Simulation summary

intermetallic Li₂Cd₅ in #15
functional: r2SCAN
net magnetic moment μ: 0.00 μ_B/atom

Ti4NiC2 in Cmcm
functional: r2SCAN
density: 5.26 g/cm³
formation energy with respect to competing phases: 39 meV atom⁻¹
E_coh: 6.24 eV per atom
DOS at E_F: 0.48 per eV per atom

Cd₃BeS₄ (cadmium beryllium sulfide) in #31, temperature: 900, bands: hse06, carriers: holes, doping: 19
functional: strained cells' levels (r²SCAN, without spin-orbit coupling)
valence-band deformation potential: 1.4 eV

Zr₆CN₃ (202̄5) surface in #146
functional: r²SCAN+rVV10
surface energy σ: 2.49 J/m²